BaCo2N2 [I4/mcm], O substituting for N, 1 in 12
functional: WC
remark: doubtful: it includes the strain energy of another functional's geometry
ΔE_sub: -0.89 eV

trigonal C1 N2 Nb1 Ta2 [P3m1], P substituting for N (next to 6 Ta), 1 out of 8
functional: r2SCAN
ΔE_sub: 2.82 eV

B-tantala [C2/c], In substituting for Ta, 1 out of 8
functional: HSE06
theoretical largest energy gap near the Fermi level: 2.005 eV
theoretical occupied-unoccupied gap: 1.942 eV
total spin moment m_s of the cell: 2 Bohr magnetons
maximum local spin moment: 0.814 Bohr magnetons
experiment: Ta2O5 (phase not stated): band gap 4.0 eV (n-type)

hexagonal In1 Ni1 Y1 [P-62m]
functional: PET-OMat-S (machine-learned potential)
volume per atom: 20.3 Å³/atom

orthorhombic Al2 As3 In2 P1 [Pmm2], Sn substituting for In (next to 4 As), 1 out of 8
functional: PBEsol
theoretical largest energy gap near the Fermi level: 0.671 eV
theoretical occupied-unoccupied gap: 0.000 eV

Ba2Sr8Mg [C2/m]
functional: HSE06
remark: doubtful: it includes the strain energy of another functional's geometry
formation energy: 0.04 eV atom⁻¹

cubic Mo1 Zn6 [Fm-3m], Au substituting for Zn, 1 out of 24
functional: optB88-vdW
remark: doubtful: it includes the strain energy of another functional's geometry
ΔE_sub: 0.44 eV

hexagonal Pt1 Ru4 [P63/mmc]
functional: PET-OMAD-S (machine-learned potential)
volume per atom: 13.6 Å³/atom

monoclinic Br3 Nb1 Se1 [P2/c], neutral Nb self-interstitial, 40-atom cell, μ_i = μ_i(pure element)
functional: PBEsol
remark: doubtful: it includes the strain energy of another functional's geometry
defect formation enthalpy ΔH_f: 0.71 eV

La4YSn3 [I4/mcm], (101) surface, 11.1 Å film
functional: TASK
electron work function: 2.56 eV

hexagonal Ga1 N1 Ti2 [P63/mmc], Nb substituting for Ti, 1 out of 16
functional: HSE06
electronic DOS in a window of about ±0.4 eV centered on the Fermi energy: 0.310 states/eV per atom

Rb3TiCl6 [R-3]
functional: HSE06
theoretical electronic band gap: 2.82 eV